DFT results

## C13H11BrF3NO4 [P-1]
r2SCAN+rVV10 results
average Bader volume per C atom: 8.2 Å^3
average Bader volume per H atom: 6.1 Å^3
average Bader volume per O atom: 15.4 Å^3
average Bader volume per N atom: 14.2 Å^3
average Bader volume per Br atom: 35.7 Å^3
average Bader volume per F atom: 15.4 Å^3

## BiGa<sub>2</sub>RuO<sub>8</sub> [No. 65]
r2SCAN meta-GGA results
average Bader volume per Bi atom: 12.7 Å^3
average Bader volume per Ga atom: 7.2 Å^3
average Bader volume per Ru atom: 9.8 Å^3
average Bader volume per O atom: 11.9 Å^3

## La<sub>3</sub>MgPt [No. 12]
r2SCAN meta-GGA results
average Bader volume per La atom: 29.4 Å^3
average Bader volume per Mg atom: 32.7 Å^3
average Bader volume per Pt atom: 31.9 Å^3

## ScMnPt<sub>6</sub> [No. 123]
r2SCAN meta-GGA results
average Bader volume per Sc atom: 9.0 Å^3
average Bader volume per Mn atom: 9.7 Å^3
average Bader volume per Pt atom: 17.4 Å^3

## V<sub>6</sub>MnRh [No. 38]
r2SCAN meta-GGA results
average Bader volume per V atom: 11.5 Å^3
average Bader volume per Mn atom: 14.8 Å^3
average Bader volume per Rh atom: 19.6 Å^3

## MgRhAuZn [No. 47]
r2SCAN meta-GGA results
average Bader volume per Mg atom: 5.1 Å^3
average Bader volume per Rh atom: 20.0 Å^3
average Bader volume per Au atom: 22.3 Å^3
average Bader volume per Zn atom: 12.5 Å^3

## K<sub>2</sub>PdPo<sub>2</sub> [No. 71]
r2SCAN+rVV10 results
average Bader volume per K atom: 23.2 Å^3
average Bader volume per Pd atom: 27.4 Å^3
average Bader volume per Po atom: 48.3 Å^3

## C10H13ClN4O3 [P-1]
r2SCAN+rVV10 results
average Bader volume per C atom: 7.1 Å^3
average Bader volume per H atom: 5.3 Å^3
average Bader volume per O atom: 16.4 Å^3
average Bader volume per N atom: 11.9 Å^3
average Bader volume per Cl atom: 32.1 Å^3

## Ti<sub>5</sub>AuSb<sub>3</sub> [No. 193]
r2SCAN meta-GGA results
average Bader volume per Ti atom: 11.9 Å^3
average Bader volume per Au atom: 21.8 Å^3
average Bader volume per Sb atom: 27.9 Å^3

## CaSc<sub>2</sub>MgZn<sub>4</sub> [No. 166]
r2SCAN meta-GGA results
average Bader volume per Ca atom: 13.2 Å^3
average Bader volume per Sc atom: 13.3 Å^3
average Bader volume per Mg atom: 6.5 Å^3
average Bader volume per Zn atom: 27.1 Å^3

## InGa<sub>3</sub>Te<sub>4</sub> [No. 186]
r2SCAN+rVV10 results
average Bader volume per In atom: 25.7 Å^3
average Bader volume per Ga atom: 20.5 Å^3
average Bader volume per Te atom: 41.5 Å^3

## K2LaBr5 [Pnma]
r2SCAN+rVV10 results
average Bader volume per K atom: 21.2 Å^3
average Bader volume per La atom: 21.4 Å^3
average Bader volume per Br atom: 38.2 Å^3

## Sr2Co2O5 [P4/mmm]
r2SCAN+U results
average Bader volume per Sr atom: 15.6 Å^3
average Bader volume per Co atom: 9.4 Å^3
average Bader volume per O atom: 12.5 Å^3

## Mg<sub>2</sub>GeO<sub>4</sub> [No. 74]
r2SCAN meta-GGA results
average Bader volume per Mg atom: 4.8 Å^3
average Bader volume per Ge atom: 6.3 Å^3
average Bader volume per O atom: 14.1 Å^3

## NaCuHfTe<sub>2</sub>S [No. 63]
r2SCAN meta-GGA results
average Bader volume per Na atom: 10.6 Å^3
average Bader volume per Cu atom: 13.6 Å^3
average Bader volume per Hf atom: 14.0 Å^3
average Bader volume per Te atom: 40.3 Å^3
average Bader volume per S atom: 26.6 Å^3

## ZnHf<sub>6</sub>N<sub>3</sub> [No. 11]
r2SCAN meta-GGA results
average Bader volume per Zn atom: 22.6 Å^3
average Bader volume per Hf atom: 15.7 Å^3
average Bader volume per N atom: 11.8 Å^3

## Ba12PdPt5 [C2/m]
r2SCAN+rVV10 results
average Bader volume per Ba atom: 45.2 Å^3
average Bader volume per Pd atom: 42.9 Å^3
average Bader volume per Pt atom: 43.4 Å^3

## La<sub>3</sub>SnO<sub>6</sub> [No. 36]
r2SCAN meta-GGA results
average Bader volume per La atom: 18.8 Å^3
average Bader volume per Sn atom: 17.1 Å^3
average Bader volume per O atom: 15.2 Å^3

## ThCu<sub>5</sub>Sn [No. 62]
r2SCAN meta-GGA results
average Bader volume per Th atom: 21.5 Å^3
average Bader volume per Cu atom: 13.6 Å^3
average Bader volume per Sn atom: 21.6 Å^3

## K<sub>2</sub>BC<sub>3</sub>N<sub>3</sub> [No. 43]
r2SCAN meta-GGA results
average Bader volume per K atom: 20.9 Å^3
average Bader volume per B atom: 6.7 Å^3
average Bader volume per C atom: 15.0 Å^3
average Bader volume per N atom: 21.8 Å^3

## CaPdAs [No. 62]
r2SCAN meta-GGA results
average Bader volume per Ca atom: 13.2 Å^3
average Bader volume per Pd atom: 21.8 Å^3
average Bader volume per As atom: 24.0 Å^3

## tetragonal Ti₄IrBi₂ [I4/mcm, No. 140]
r2SCAN meta-GGA results
average Bader volume per Ti atom: 12.4 Å^3
average Bader volume per Ir atom: 23.5 Å^3
average Bader volume per Bi atom: 35.2 Å^3

## Bi<sub>3</sub>Se<sub>4</sub>Br [No. 12]
r2SCAN+rVV10 results
average Bader volume per Bi atom: 25.0 Å^3
average Bader volume per Se atom: 30.4 Å^3
average Bader volume per Br atom: 33.4 Å^3

## ScZrCu [I4mm]
r2SCAN meta-GGA results
average Bader volume per Sc atom: 13.1 Å^3
average Bader volume per Zr atom: 23.3 Å^3
average Bader volume per Cu atom: 21.5 Å^3

## Lu<sub>2</sub>In [No. 194]
r2SCAN meta-GGA results
average Bader volume per Lu atom: 19.8 Å^3
average Bader volume per In atom: 38.2 Å^3

## CuSbAs<sub>2</sub> [No. 122]
r2SCAN+rVV10 results
average Bader volume per Cu atom: 15.9 Å^3
average Bader volume per Sb atom: 27.8 Å^3
average Bader volume per As atom: 25.9 Å^3

## VCr<sub>2</sub>Mn [No. 139]
r2SCAN meta-GGA results
average Bader volume per V atom: 11.7 Å^3
average Bader volume per Cr atom: 13.4 Å^3
average Bader volume per Mn atom: 14.4 Å^3

## Rb<sub>2</sub>PH [No. 62]
r2SCAN+rVV10 results
average Bader volume per Rb atom: 32.3 Å^3
average Bader volume per P atom: 47.6 Å^3
average Bader volume per H atom: 11.2 Å^3

## ZnAl<sub>10</sub>O<sub>16</sub> [No. 160]
r2SCAN meta-GGA results
average Bader volume per Zn atom: 9.8 Å^3
average Bader volume per Al atom: 3.3 Å^3
average Bader volume per O atom: 13.0 Å^3

## HfCu<sub>5</sub>Au<sub>6</sub> [No. 71]
r2SCAN meta-GGA results
average Bader volume per Hf atom: 12.2 Å^3
average Bader volume per Cu atom: 11.3 Å^3
average Bader volume per Au atom: 19.2 Å^3

## Cs2Rb2ZnP2 [R-3m]
r2SCAN+rVV10 results
average Bader volume per Cs atom: 42.5 Å^3
average Bader volume per Rb atom: 32.6 Å^3
average Bader volume per Zn atom: 26.1 Å^3
average Bader volume per P atom: 46.4 Å^3

## SrIn2Ge [P21/m]
r2SCAN meta-GGA results
average Bader volume per Sr atom: 21.9 Å^3
average Bader volume per In atom: 31.0 Å^3
average Bader volume per Ge atom: 29.1 Å^3